Within r²SCAN, N-site Br (Br_N) in β-Si₃N₄ (P6₃/m) (substitutional on Wyckoff letter c (multiplicity 2), silicon coordination number 3, mean neighbour distance 1.73 Å) is found to have a Q_Bader(Br), q = +2 of -0.83 e, a Q_Bader(Br), q = +1 of -0.80 e and a Q_Bader(Br), q = 0 of -0.79 e. dissociative ionization of gas-phase GaFCl₂ by electron impact to give GaCl₂⁺ + F + 2e⁻ was studied in B2GP-PLYP-D3(BJ)//ωB97X-D3(BJ) (remark: not checked against measurements), where its thermodynamic threshold (T = 0 K) equals 13.28 eV. He trapped at a vacancy in Ir (Fm-3m) was studied in PBEsol on rescaled r2SCAN geometries (remark: not checked against measurements), where its base-10 logarithm of the number of vacancies per host atom needed to bind half of the helium atoms at 100 °C equals -66.7, its base-10 logarithm of the number of vacancies per host atom needed to bind half of the helium atoms at 400 °C equals -36.4 and its base-10 logarithm of the number of vacancies per host atom needed to bind half of the helium atoms at 800 °C equals -22.4. A C atom (bonded to F and 2 C, and to Mo of the surface) of intact adsorbed hexafluorobutadiene on bare (110)-oriented molybdenum surface (adsorbate coverage of 0.89 per nm²) was studied in RPBE ΔSCF on r2SCAN+rVV10 geometries (remark: its lab check passed, but had no case like this; at best metastable, as a reacted form is lower), where its carbon 1s electron binding energy below the Fermi level after calibration against a single experimental peak equals 285.94 eV. Within HSE06, the complex formed by Ti-site Si and a vacant Ti site (Si_Ti–Va_Ti) in anatase TiO₂ (most stable configuration on the diffusion path) (remark: a rival form or path lies close; not checked against measurements) is found to have a lowest principal value of the force dipole tensor at defect charge q = -4, Fermi level at the top of the valence band (positive when it dilates the crystal) of -9.4 eV, an intermediate principal value of the force dipole tensor (elastic dipole, positive for dilation of the crystal) in the -4 charge state, EF at the valence band top of 5.4 eV and a largest eigenvalue of the defect force-dipole tensor at charge -4, with the Fermi level at the valence band edge (positive when the defect expands the lattice) of 8.1 eV. Within r²SCAN, a Ga atom (bonded to 4 O; 3.47 Å from the defect) at interstitial H (charge -1; as H on metal; nearest metals Ga at 1.7 Å, Ga at 2.0 Å, Zn at 2.9 Å, Ga at 2.9 Å and Ga at 3.4 Å) in amorphous InGaZnO4 of low density (5.53 g/cm³) (remark: such values missed their lab check; a learned potential made the glass; usually not the lowest form at this charge; includes a lasting rearrangement of the glass) is found to have a nuclear quadrupole coupling constant C_Q of ⁷¹Ga of 8.5 MHz and an EFG asymmetry parameter η of 0.54. polar orthorhombic HfO₂ (space group 29) with cation-site Al at 6.25% and compensating O vacancies on 1.56% of the O sublattice (biaxially strained (-1%) (001) film, single Hf₃₀Al₂O₆₃ SQS, coherent polarization reversal by exchange of the polar and nonpolar spacer layers) was studied in r2SCAN+rVV10 (remark: this method missed its lab check; real films switch at far lower fields), where its intrinsic Ec from the steepest slope of the path (forward) equals 11.6 MV/cm and its ideal coercive field from the steepest point of the switching energy profile, backward equals 9.1 MV/cm. Within r2SCAN on HSE06 geometries, the complex formed by Si-site B and H in an interstitial position (B_Si–Hᵢ) in 4H-SiC (4H polytype, charge -1, spin 1/2, on the hexagonal site of Si, about C3v symmetry, nucleus: Si with 4 C at 1.88 to 1.91 Å, 3.09 Å from the atom with the most spin, mean of 6 alike) is found to have an integrated spin magnetization in the atom's Voronoi volume of 0.019 electrons. Within HSE06, V_O close to the interface in SiO₂/Si(001) model 2 (0.3 Å into the amorphous SiO2 from interface 1, total charge 0, reaction: Si-Si + H2O → Si-OH + H-Si) (remark: one path at one site in one model; the bonds that change differ from those named; not checked against measurements) is found to have a forward energy barrier of 0.22 eV, a backward barrier of 1.89 eV and a reaction energy, ΔE of -1.66 eV. an isolated HfO₂(111) slab of 5 cation planes built from the cubic P-43m phase (after adsorption of 1 HF per 44 Å² on each of the two surfaces) was studied in r2SCAN+rVV10 (remark: not checked against measurements; the film left that phase as it relaxed, and what it became depends on the search), where its distance between cation planes 1 and 2, counting inward from the surface (average of top and bottom faces) equals 2.922 Å and its distance between cation planes 2 and 3, counting inward from the surface (average of top and bottom faces) equals 2.948 Å. Within r2SCAN + Boltzmann transport with a constant mean free path, BaPt₅ (P6/mmm) (r²SCAN geometry) (remark: this method missed its lab check; the mean Hall coefficient's sign depends on the scattering that is assumed; may not be converged; the bands' parts of the mean Hall coefficient nearly cancel, so unequal scattering could change even its sign) is found to have a low-field Hall coefficient R0 for H ∥ a at T = 295 K of -0.994 ×10⁻¹⁰ m³/C, an initial slope dρ_H/dB of the ordinary Hall resistivity at 295 K for B ∥ c (negative if electron-like) of 1.20 ×10⁻¹⁰ m³/C and a 295 K ordinary Hall coeff. (low field, avg. over directions, − for electrons, + for holes) of -0.263 ×10⁻¹⁰ m³/C. Within PBEsol (partly with r2SCAN force constants) + T-matrix and Boltzmann transport, O-site P (P_O) in bixbyite In₂O₃ (1×10²⁰ cm⁻³ defects in the +1 charge state, P displaced from the lattice site on relaxation, without phonon–carrier scattering) (remark: the same calculation in r2SCAN missed its lab check on dopants that give free carriers; the defect's scattering is probably a little low) is found to have a mean phonon-defect scattering rate at 0.5 THz (force-constant perturbation only) of 0.18 ns⁻¹, a mean phonon-defect scattering rate at 1 THz (force-constant perturbation only) of 3.3 ns⁻¹, a mean phonon-defect scattering rate at 1.5 THz (force-constant perturbation only) of 24 ns⁻¹, a mean phonon-defect scattering rate at 2 THz (force-constant perturbation only) of 78 ns⁻¹, a mean phonon-defect scattering rate at 3 THz (force-constant perturbation only) of 100 ns⁻¹ and a mean phonon-defect scattering rate at 4 THz (force-constant perturbation only) of 90 ns⁻¹. The reaction SiH3CH3(g) → SiH2CH3* + H* (dissociative adsorption; SiH2CH3 goes to the Ge atom and H to the Si atom) at two bonded surface atoms (bare Si and bare Ge) on H-terminated Si(110) except at the reaction site (1.25 nm² supercell) was studied in RPBE//r2SCAN+rVV10 (remark: not checked against measurements), where its reactant adsorption energy (negative if bound) equals 0.14 eV and its reaction energy from separated reactants to product equals -1.26 eV. gaseous PtI2 (name: platinum diiodide) was studied in ωB97M-V//ωB97X-D3(BJ) (remark: not checked against measurements; probably a little low, as the bonds to iodine come out too short), where its EA (vertical) equals 3.60 eV and its vertical detachment energy (VDE) of the anion equals 3.83 eV. Within RPBE, adsorbed Co cluster of size n = 4 on Cu(111) (most stable configuration found, no reaction with the surface) (remark: the same calculation in r2SCAN+rVV10 missed its lab check) is found to have a binding energy per atom relative to isolated adatoms (positive = bound) of 0.65 eV, a detachment energy of one atom to an isolated adatom of 1.05 eV, a per-atom energy with the bulk metal as zero of 1.30 eV, an energy released per atom on forming the adsorbed cluster from free gas-phase atoms (positive if exothermic) of 3.05 eV and a reaction energy for dissociation into adsorbed fragments of 2 and 2 atoms of 1.46 eV. Within ωB97M-V/SMD//B3LYP-D4, the reaction of H₂O with Si(OH)₃(OSiF₃) in water to give SiF₃(OH) and Si(OH)₄ (1 M in pure H2O, no dissociation, no explicit solvent waters) (remark: checked against only a few measurements) is found to have a G(products) − G(reactants) at 25 °C of -0.7 kJ/mol and an electronic energy difference ΔEel (products minus reactants) of 16.5 kJ/mol. Within BEEF-vdW on rev-vdW-DF2 geometries, an ordered monolayer of the silanetriol C10H7F17O3Si (O-H* + R-Si(OH)3 → O-Si(OH)2R* + H2O, R = 1H,1H,2H,2H-perfluorodecyl) on α-Al₂O₃(0001) (hydroxylated, 15.3 μ-OH/nm²) (molecules packed at 2.56 per nm², 1 to a cell) (remark: not checked against measurements; the silanes aren't cross-linked) is found to have a monolayer formation energy per molecule from the uncoated substrate and the vapor (negative values favorable) of -0.70 eV. the reaction C6H6* → cyclo[CCHCHCHCHCH]* + H* on N/Ti-terminated TiN(100) was studied in RPBE//rev-vdW-DF2, where its ETS relative to the gas-phase reactant equals 1.67 eV. Within HSE06, Zn on Ce's site in ceria (CeO2) (Fm-3m) (remark: r2SCAN misplaces the host's 4f levels; the host's gap may be too narrow) is found to have a trap level Et − Ev (0/2-) of 1.79 eV and a trap depth Ec − Et (0/2-) of 1.84 eV. Within optB88-vdW//rev-vdW-DF2, Rh(211) with adsorbed NH₃ (remark: the same calculation in rev-vdW-DF2 missed its lab check on binding energies) is found to have a ΔG_ads (harmonic approximation, 200 °C, 10 Pa) of -0.12 eV, a ΔG_ads (harmonic approximation, 300 °C, 10 Pa) of 0.08 eV and a ΔG_ads (harmonic approximation, 400 °C, 10 Pa) of 0.29 eV. Within rev-vdW-DF2, the reaction SiI3OCH3* → CH3O* + SiI3* on Si-terminated TaSi2(10-12) (remark: this method missed its lab check; the path may rise further; only an estimate, as no saddle converged; further bonds break past the saddle) is found to have an Ea from the adsorbed reactant of 0.36 eV and an ETS relative to the gas-phase reactant of -0.35 eV. Within PBEsol ΔSCF on HSE06 geometries, an O atom (bonded to 2 Si at 1.60 Å with an angle of 164°; 5.5 Å from the defect's centre; 3.6 Å into the amorphous SiO2 from the interface) at interstitial H (charge +1; 4.8 Å into the amorphous SiO2 from the interface) in a stack of SiO₂ on Si₀.₅Ge₀.₅(001) biaxially strained to the Si lattice constant (remark: atoms' shifts narrowly missed their lab check; one small model of the interface; the alloy is an ordered stand-in) is found to have a core-level shift (CLS) of O 1s from its mean binding energy inside the pristine (defect-free) amorphous SiO₂ of 0.45 eV, an initial-state component of the O 1s binding-energy shift, referenced to the average peak position inside the pristine a-SiO₂ of 0.49 eV and a core-hole relaxation contribution to the O 1s chemical shift vs. the defect-free a-SiO₂ interior average of -0.04 eV. antipolar orthorhombic (Pbca) HfO2 with Lu on 12.5% of the cation sites and Ta on 12.5% of the cation sites (stress-free, one quasi-random Hf24Lu4Ta4O64 cell) was studied in r2SCAN+rVV10, where its average Bader charge of Lu equals 2.22 e, its average Bader charge of Hf equals 2.73 e, its average Bader charge of Ta equals 3.04 e and its average Bader charge of O equals -1.35 e. a two-atom system of uncharged Na and Sn in free space (for the lowest-energy unrestricted determinant found) was studied in scalar-relativistic r2SCAN, where its ⟨S^2⟩ at 2 Å separation equals 3.75, its ⟨S^2⟩ at 2.2 Å separation equals 3.75 and its ⟨S^2⟩ at 2.4 Å separation equals 3.75.